Simulation summary

compound  symmetry  system  method  remark  result
cubic SrTiO3  -  Ni interstitial defect, with the pure elements as reservoirs  rev-vdW-DF2 with HSE06 band edges  a lower state may be missing; not checked against measurements  formation energy with the Fermi level at midgap 1.54 eV; favored charge state for the Fermi level at the gap center 2 e
2H-MoSe2  P63/mmc  Sn on Mo's site, with the pure elements as reservoirs  r2SCAN+rVV10 with HSE06 band edges  not checked against measurements  formation energy with the Fermi level at midgap 4.13 eV; favored charge state for the Fermi level at the gap center -1 e
4H-SiC  P63mc  Sn on Si's site, on the 2b site with 4 C neighbours at a mean 1.89 Å, with the pure elements as reservoirs  rev-vdW-DF2 with HSE06 band edges  not checked against measurements  formation energy with the Fermi level at midgap 3.03 eV; favored charge state for the Fermi level at the gap center 0.00 e
rutile (TiO2)  -  substitutional P on the O site, with the pure elements as reservoirs  rev-vdW-DF2 with HSE06 band edges  an unsure finite-size correction; not checked against measurements  formation energy with the Fermi level at midgap -1.60 eV; favored charge state for the Fermi level at the gap center 7 e
cubic CdS  F-43m, no. 216  P interstitial defect, with the pure elements as reservoirs  hybrid DFT (HSE06)  a lower state may be missing; not checked against measurements  formation energy with the Fermi level at midgap 2.65 eV; favored charge state for the Fermi level at the gap center 1 e; formation energy at the VBM for charge state +3 -0.13 eV; formation energy at the VBM for charge state +2 0.69 eV; formation energy at the VBM for charge state +1 1.60 eV; formation energy at the VBM for charge state 0 3.01 eV
ordered In0.125Al0.875N  Cm, no. 8  Mo interstitial defect, an ordered alloy, with the pure elements as reservoirs  hybrid DFT (HSE06)  a lower state may be missing; a hybrid suits this metal reservoir poorly; not checked against measurements  formation energy with the Fermi level at midgap 6.65 eV; favored charge state for the Fermi level at the gap center 2 e; formation energy at the VBM for charge state +4 -0.30 eV; formation energy at the VBM for charge state +3 0.35 eV; formation energy at the VBM for charge state +2 2.10 eV; formation energy at the VBM for charge state +1 4.78 eV
zinc-blende GaSb  F-43m  interstitial Cu, with the pure elements as reservoirs  hybrid DFT (HSE06)  an unsure finite-size correction; a lower state may be missing; not checked against measurements  formation energy with the Fermi level at midgap 1.30 eV; favored charge state for the Fermi level at the gap center 1 e; formation energy at the VBM for charge state +1 0.86 eV
zinc-blende Ge0.5Si0.5  -  Ni interstitial defect, with the pure elements as reservoirs  r2SCAN with HSE06 band edges  a lower state may be missing; not checked against measurements  formation energy with the Fermi level at midgap 1.11 eV; favored charge state for the Fermi level at the gap center 0.00 e
ordered Hf0.5Zr0.5O2  P21, no. 4  substitutional Ti on the Hf site, an ordered alloy, with the pure elements as reservoirs  rev-vdW-DF2 with HSE06 band edges  not checked against measurements  formation energy with the Fermi level at midgap 1.73 eV; favored charge state for the Fermi level at the gap center 0.00 e
B4C  Cm, no. 8  substitutional P on the C site, on the 2a site with 6 B neighbours at a mean 1.74 Å, with the pure elements as reservoirs  r2SCAN with HSE06 band edges  not checked against measurements  formation energy with the Fermi level at midgap 1.23 eV; favored charge state for the Fermi level at the gap center 1 e
monoclinic ZrO2  -  substitutional W on the Zr site, with the pure elements as reservoirs  hybrid DFT (HSE06)  a hybrid suits this metal reservoir poorly; not checked against measurements  formation energy with the Fermi level at midgap 4.87 eV; favored charge state for the Fermi level at the gap center 2 e; formation energy at the VBM for charge state +2 -0.40 eV; formation energy at the VBM for charge state +1 2.57 eV; formation energy at the VBM for charge state 0 6.12 eV; formation energy at the VBM for charge state -1 11.27 eV
monoclinic HfO2  P21/c, no. 14  Cr interstitial defect, with the pure elements as reservoirs  rev-vdW-DF2 with HSE06 band edges  a lower state may be missing; not checked against measurements  formation energy with the Fermi level at midgap 2.10 eV; favored charge state for the Fermi level at the gap center 2 e